Computed values

With RPBE on rescaled rev-vdW-DF2 geometries, we obtain for subsurface interstitial N under the Al-terminated Al3Ta(110) surface (the most weakly bound atom of an adsorbed layer of 4.3 N atoms/nm² (3 per cell), with the others left on the surface, most stable site 2.15 to 5 Å deep) (remark: the same calculation in rev-vdW-DF2 missed its lab check on pure metals) an energy relative to N on the surface of 1.10 eV.
With BEEF-vdW on rescaled rev-vdW-DF2 geometries, we obtain for interstitial N in the Ru(10-10) subsurface (weakest-bound N at 10.1 atoms/nm² (7/cell), most stable subsurface site at depth ≤ 2.15 Å, others still adsorbed) (remark: the same calculation in rev-vdW-DF2 missed its lab check on pure metals; metastable, as a structure with another adatom moved lies lower; reference state: metastable, as a structure with two adatoms bonded lies lower) an energy relative to N on the surface of 0.52 eV.
Calculations on subsurface interstitial N under the Mo(100) surface (the most weakly bound atom of an adsorbed layer of 10.1 N atoms/nm² (8 per cell), with the others left on the surface, most stable site 2.15 to 4.3 Å deep) with BEEF-vdW on rescaled rev-vdW-DF2 geometries (remark: the same calculation in rev-vdW-DF2 missed its lab check on pure metals) yield an energy relative to N on the surface of 2.16 eV.
With BEEF-vdW on rescaled rev-vdW-DF2 geometries, we obtain for N in a subsurface interstitial site of stepped Rh(211) (5.6 N/nm² adlayer (4 per cell), weakest-bound atom placed in its most stable position 2.15 to 4.3 Å beneath the surface, all others adsorbed) (remark: the same calculation in rev-vdW-DF2 missed its lab check on pure metals; reference state: metastable, as a structure with two adatoms bonded lies lower) an energy relative to N on the surface of 1.51 eV.
With BEEF-vdW on rescaled rev-vdW-DF2 geometries, we obtain for subsurface interstitial N under the Al-terminated θ-CuAl2(001) surface (the most weakly bound atom of an adsorbed layer of 5.5 N atoms/nm² (4 per cell), with the others left on the surface, most stable site 2.15 to 5 Å deep) (remark: the same calculation in rev-vdW-DF2 missed its lab check on pure metals) an energy relative to N on the surface of 0.72 eV.